Within GFN1-xTB (tight binding), In3P2As (Imm2) is found to have a lowest optical phonon at the zone centre (negative if imaginary) of 39.88 cm⁻¹.